Simulation summary

Zr2TiMo3N6 (space group P312), point defect V(Mo)[0] (site 2 of 3), supercell of 36 atoms
functional: r2SCAN
average outward displacement of the defect's nearest neighbors: 0.076 angstrom
maximum host-atom displacement: 0.175 angstrom

Sr2PtAuN (space group P4/mmm), point defect V(N)[0], supercell of 30 atoms
functional: r2SCAN
average outward displacement of the defect's nearest neighbors: -0.271 angstrom
maximum host-atom displacement: 0.271 angstrom